When a neutral Ru-on-Si antisite (site 3 of 3) in Ru3PtPd2Si3 (Pm) (36-atom cell, from the pure elements) is calculated with r2SCAN meta-GGA, the defect formation energy is 3.07 eV.
We ran DFT (PBEsol) on a neutral S vacancy (site 1 of 2) in Ge5S2Se2Te (R3m) (40-atom cell, from the pure elements) and found that its defect formation energy is 2.43 eV.
We ran MACE-MPA-0+D3(BJ) (machine-learned potential) on a neutral Al-on-Sb antisite in Al8P3As4Sb (Pm) (64-atom cell, from the pure elements) and found that its defect formation energy is 1.70 eV.
When V_Au⁰ (12-fold site) in SrAu3Sn2 (P-1) (24-atom supercell, elemental reference states) is calculated with r2SCAN meta-GGA, the defect formation energy is 0.26 eV.
We ran OFR2 on Ba_i⁰ in ordered BaMg0.5Zn1.5Ga2 (P-4m2) (30-atom supercell, elemental reference states) (remark: doubtful: it includes the strain energy of another functional's geometry) and found that its defect formation energy is 2.63 eV.
We ran HSE06 hybrid DFT on Sn_Ag⁰ in Au9Ag2Sn (P4/mmm) (24-atom supercell, elemental reference states) (remark: doubtful: it includes the strain energy of another functional's geometry) and found that its defect formation energy is 0.05 eV.
When Zr_Si⁰ (next to 6 Sc and 3 Zr) in ScZrSi (P-62m) (27-atom supercell, elemental reference states) is calculated with DFT-LDA (remark: doubtful: it includes the strain energy of another functional's geometry), the defect formation energy is 2.83 eV.
When V_W⁰ in NbWMoCo5 (Amm2) (32-atom supercell, elemental reference states) is calculated with r2SCAN+rVV10 (remark: doubtful), the defect formation energy is 2.74 eV.
We ran MACE-MPA-0 (machine-learned potential) on V_Bi⁰ in Mg2RhBiO6 (R3) (40-atom supercell, elemental reference states) and found that its defect formation energy is 4.03 eV.
We ran HSE06 hybrid DFT on H_i⁰ in TaNb5P6 (C2) (36-atom supercell, elemental reference states) (remark: doubtful: it includes the strain energy of another functional's geometry) and found that its defect formation energy is -0.10 eV.
We ran r2SCAN+D3(BJ) on a neutral Ga-on-Sb antisite (site 3 of 8) in GaAl7Sb8 (Cm) (32-atom cell, from the pure elements) (remark: doubtful) and found that its defect formation energy is 2.08 eV.
When a neutral V-on-Sc antisite in ScV3B8 (P6/mmm) (48-atom cell, from the pure elements) is calculated with DFT (PBEsol), the defect formation energy is 0.96 eV.
We ran r2SCAN+rVV10+SOC on Pd_La⁰ (18-fold site) in LaPdNi3B (P6/mmm) (36-atom supercell, elemental reference states) (remark: doubtful: it includes the strain energy of another functional's geometry) and found that its defect formation energy is 1.51 eV.
When V_Ga⁰ in Zn3GaAlN4 (Cc) (36-atom supercell, elemental reference states) is calculated with SevenNet-l3i5+D3(BJ) (machine-learned potential), the defect formation energy is 6.02 eV.
We ran vdW-DF-C09 on Ti_i⁰ in TiPt4Se5Te5 (P3m1) (45-atom supercell, elemental reference states) (remark: doubtful: it includes the strain energy of another functional's geometry) and found that its defect formation energy is -1.61 eV.
We ran r2SCAN+D4 on Ga_As⁰ in ordered GaP0.5As0.25Sb0.25 (Pm) (32-atom supercell, elemental reference states) (remark: doubtful: it includes the strain energy of another functional's geometry) and found that its defect formation energy is 1.76 eV.
We ran r2SCAN meta-GGA on V_Zn⁰ (site 1 of 7) in ordered Cd0.125Zn0.875Se0.125Te0.875 (P1) (32-atom supercell, elemental reference states) and found that its defect formation energy is 2.60 eV.
When V_In⁰ (site 2 of 2) in YIn3Te4 (R-3m) (32-atom supercell, elemental reference states) is calculated with MACE-MPA-0 (machine-learned potential), the defect formation energy is 0.31 eV.
We ran PET-OMat-S (machine-learned potential) on S_Se⁰ in Y8NSe3S3 (R-3m) (30-atom supercell, elemental reference states) and found that its defect formation energy is -0.46 eV.
We ran DFT (PBEsol) on a neutral Fe vacancy (site 2 of 4) in Fe13Si3 (Pm-3m) (32-atom cell, Fe-rich) and found that its defect formation energy is 2.57 eV.
When V_Ta⁰ (5-fold site) in Sc2Ta3C4 (C2/m) (27-atom supercell, elemental reference states) is calculated with PET-MAD-S 1.6 (machine-learned potential), the defect formation energy is 5.56 eV.
We ran DFT-LDA on a neutral Hf vacancy (next to 6 S) in Hf2NbS3Te3 (P3m1) (36-atom cell, from the pure elements) (remark: doubtful: it includes the strain energy of another functional's geometry) and found that its defect formation energy is 8.24 eV.
When a neutral Pb vacancy (site 1 of 3) in Pb3Zr2TiO9 (P3m1) (30-atom cell, from the pure elements) is calculated with DFT (PBEsol), the defect formation energy is 4.86 eV.
When V_Pt⁰ (site 1 of 3) in Sr2CaPt4Ga3 (P-4m2) (30-atom supercell, elemental reference states) is calculated with r2SCAN-L (remark: doubtful: it includes the strain energy of another functional's geometry), the defect formation energy is 1.45 eV.
We ran MACE-MPA-0 (machine-learned potential) on a neutral Ni-on-Pd antisite in TiPdNiSn (F-43m) (32-atom cell, from the pure elements) and found that its defect formation energy is 0.28 eV.
We ran rVV10 on Nb_Mo⁰ in Nb2MoSe6 (P-1) (36-atom supercell, elemental reference states) and found that its defect formation energy is -0.86 eV.
We ran MACE-MPA-0 (machine-learned potential) on V_Ti⁰ in Ti2NbGe2 (P4/mbm) (40-atom supercell, elemental reference states) and found that its defect formation energy is 2.79 eV.
We ran r2SCAN+D3(BJ) on Cd_Zn⁰ (site 1 of 5) in Cd2Zn5S6Se (R3m) (42-atom supercell, elemental reference states) and found that its defect formation energy is 0.36 eV.
When a neutral Se vacancy (site 3 of 3) in HfTaSe3Te (P3m1) (24-atom cell, from the pure elements) is calculated with r2SCAN meta-GGA (remark: doubtful: it includes the strain energy of another functional's geometry), the defect formation energy is 3.54 eV.
When a neutral Ga vacancy (next to 2 Ga and 8 Nb) in Nb10Ga3Sn3 (P1) (32-atom cell, from the pure elements) is calculated with BEEF-vdW (remark: doubtful: it includes the strain energy of another functional's geometry), the defect formation energy is 2.94 eV.
We ran DFT (PBEsol) on a neutral Rb vacancy (next to 6 K, 2 Rb and 6 Sb) in Rb3K2AgSb2 (R-3m) (32-atom cell, from the pure elements) and found that its defect formation energy is 0.93 eV.
We ran DFT-LDA on Sn_S⁰ (next to 3 Pb and 2 Sn) in Pb3SnS4 (Amm2) (24-atom supercell, elemental reference states) (remark: doubtful: it includes the strain energy of another functional's geometry) and found that its defect formation energy is 2.76 eV.